First-principles data

Calculations on ordered Zr2FePtSb0.5As1.5 in C2 (biaxially strained by -4.5% in the (100) plane) with r²SCAN (remark: doubtful) yield a conduction-band effective mass of 0.65 mₑ. Calculations on Sc3SbIn2F14 in Imm2 (15 GPa) with GGA-PBEsol yield a conduction-band effective mass of 2.69 mₑ. With rev-vdW-DF2, we obtain for ordered Ga0.5Al0.5Te0.125Se0.875 in P3m1 (biaxially strained by +0.75% in the (0001) plane) a conduction-band effective mass of 0.13 mₑ. With r2SCAN+rVV10, we obtain for C18H8B2N4O4 in P-1 (remark: doubtful) a conduction-band effective mass of 2.38 mₑ. With HSE, we obtain for ordered Si1.5Ge0.5C in Cmc21 a conduction-band effective mass of 0.29 mₑ. With HSE06+D3(BJ), we obtain for C6H8O4 in P1 (4 GPa) (remark: doubtful) a conduction-band effective mass of 2.22 mₑ. Calculations on RbLiCdSe2 in I-4m2 with vdW-DF3-opt2 yield a conduction-band effective mass of 0.17 mₑ. With GGA-PBEsol, we obtain for Ag2InAsSe4 in I-4 a conduction-band effective mass of 0.33 mₑ. With HSE, we obtain for Ba2AgAuTe2F2 in P-4m2 a conduction-band effective mass of 0.28 mₑ. With r²SCAN, we obtain for Ba2SrLu4O9 (barium strontium lutetium oxide) in R32 (5 GPa) a conduction-band effective mass of 0.56 mₑ. Experiment gives unstrained ZnO (P63mc) an electron mass of 0.27 m_e (mean value). Calculations on wurtzite ZnO in P63mc (+2.25% shear strain between [11-20] and [1-100]) with r²SCAN yield a conduction-band effective mass of 0.19 mₑ. Calculations on C14H10N4O4 in P-1 (-0.8% uniaxial deformation along [100]) with r²SCAN yield a conduction-band effective mass of 3.66 mₑ. With GGA-PBEsol, we obtain for Au2CdSiS3Se in Cm a conduction-band effective mass of 0.64 mₑ. With HSE, we obtain for cubic NaTaO3 in Pm-3m (remark: doubtful) a conduction-band effective mass of 0.40 mₑ. With GGA-PBEsol, we obtain for RbCl2 (rubidium chloride) in I4/mmm ((110)-plane biaxial strain: +3%, cell clamped out of plane) a conduction-band effective mass of 1.26 mₑ. In experiments on Ar (solid, Fm-3m) at ambient pressure, the electron mass is 0.5 m_e (from Wannier series of Xe impurity, impurity exciton spectra). With TASK, we obtain for fcc Ar (4 GPa) a conduction-band effective mass of 0.51 mₑ. Calculations on Rb2ZnSnTe4 (rubidium zinc tin telluride) in I-42m (-1.5% uniaxial deformation along [001]) with r²SCAN yield a conduction-band effective mass of 0.34 mₑ. With r²SCAN, we obtain for ordered InHf0.5Zr0.5F5 in Cm (remark: doubtful) a conduction-band effective mass of 3.05 mₑ. Calculations on tilasite (CaMgAsO4F) with r²SCAN yield a conduction-band effective mass of 0.49 mₑ. Calculations on InAl2P2Sb in Cm with HSE (remark: doubtful) yield a conduction-band effective mass of 0.34 mₑ. Calculations on ordered Sr0.5Ca0.5Y2O4 in F-43m (biaxially strained by -0.8% in the (001) plane) with GGA-PBEsol yield a conduction-band effective mass of 0.45 mₑ. With SCAN, we obtain for ordered Mg0.6Hg0.2Zn0.2Te in R3m a conduction-band effective mass of 0.09 mₑ. With r²SCAN, we obtain for Sc2AsSbO8 in Cmmm a conduction-band effective mass of 0.36 mₑ. With HSE06+D3(BJ), we obtain for CBr3F in Pnma (1.5 GPa) (remark: doubtful) a conduction-band effective mass of 2.75 mₑ.